First-principles data

Compound  Space group  Case  Theory  Lattice strain Δd/d0 of the (0001) planes [%]
Hg₄ZnSe₅  R3m  +1% biaxial strain in the (0001) plane  DFT-PBEsol  -0.849
InGa3Se3S  P3m1  +1.2% biaxial strain in the (0001) plane  PBE+D3(BJ)  -0.665
Ga2TeSe  R3m  -3.6% biaxial strain in the (0001) plane  r2SCAN+D3(BJ)  2.200
ZrNbCN  R3m  -1% biaxial strain in the (0001) plane  DFT-PBEsol  0.760
Al5AsSb4  R3m  -2% biaxial strain in the (0001) plane  DFT-PBEsol  1.166
α-quartz SiO2  P3221  +2.4% biaxial strain in the (0001) plane  DFT-PBE  -0.344
MgZnO₂  P3m1  -1.5% biaxial strain in the (0001) plane  DFT-PBE  1.474
GaAl2AsSb2  P3m1  -2.25% biaxial strain in the (0001) plane  DFT-PBE  1.123
WMoS3Te  P3m1  +3% biaxial strain in the (0001) plane  PBE+D3(BJ)  -1.036
Zn₂SSe  P3m1  +2.25% biaxial strain in the (0001) plane  DFT-r2SCAN  -1.223
Ag₂TaNbO₆  R3  -3% biaxial strain in the (0001) plane  DFT-PBEsol  3.476
ZrMoMn2Ru4  R-3m  +0.75% biaxial strain in the (0001) plane  DFT-PBEsol  -0.565
MoN (molybdenum mononitride)  P6₃/mmc  +1.6% biaxial strain in the (0001) plane  DFT-PBEsol  -0.886
GaAlN₂  P3m1  -2.4% biaxial strain in the (0001) plane  DFT-PBE  1.131
In₂Ga₃AlAs₆  P3m1  +0.5% biaxial strain in the (0001) plane  DFT-PBEsol  -0.262
Na₂LiClBr₂  P3m1  -3% biaxial strain in the (0001) plane  DFT-PBE  2.075
ZrSiC2  P63mc  -3% biaxial strain in the (0001) plane  DFT-PBEsol  1.564
InVTe₃  P3m1  -1% biaxial strain in the (0001) plane  PBE+D3(BJ)  0.644
In₃Te₄  R3̄m  +1.6% biaxial strain in the (0001) plane  PBE+D3(BJ)  -1.866
HfMoSe₄  P3̄m1  +1.5% biaxial strain in the (0001) plane  PBE+D3(BJ)  -0.637
PbCaTi₂O₆  R3m  -3% biaxial strain in the (0001) plane  DFT-PBEsol  2.336
YNi5  P6/mmm  +3% biaxial strain in the (0001) plane  DFT-PBEsol  -2.049
Ta₃Mo₃C₄  P3m1  +1.6% biaxial strain in the (0001) plane  DFT-PBE  -1.154
Cu₂TeSe  P6̄m2  -2% biaxial strain in the (0001) plane  DFT-PBE  3.001